Calculations on an O atom (bonded to 1 In, 1 Ga and 1 Zn; to 2 In, 1 Ga and 1 Zn without the defect; 3.95 Å from the defect) at interstitial H (charge +1; as a hydroxyl; nearest metals In at 2.6 Å, In at 2.6 Å, Ga at 2.8 Å, Zn at 3.1 Å and In at 3.1 Å) in amorphous InGaZnO4 of low density (5.53 g/cm³) with r2SCAN meta-GGA (remark: not checked against measurements; a learned potential made the glass; includes a lasting rearrangement of the glass; without the cell's charged background, about 0.2 eV higher per unit of positive charge; with the core hole its sign may differ) yield an O 1s BE shift (initial state only) vs. mean O BE of the defect-free film of -0.19 eV and an O 1s BE shift (initial state only, same atom, defective minus pristine) of -0.15 eV.